formula	method	remark	Hirshfeld charge on Ru in the product [e]
gas-phase reaction of Ru(C6H6) with SiHCl3 giving the oxidative-addition product RuH(SiCl3)(C6H6)	ωB97X-D3(BJ)	an atom bridges the metal and another atom in the product	0.17